r2SCAN0 predicts that Ca2ZnCdAsP (space group Pm) (remark: doubtful: it includes the strain energy of another functional's geometry) has an energy of mixing from Ca2ZnCdP2 and Ca2ZnCdAs2 in the P2/m structure of 3.015 meV/atom.